With LDA, we obtain for TlAlNP (space group R3m, No. 160) a volume per atom of 16.8 Å³/atom.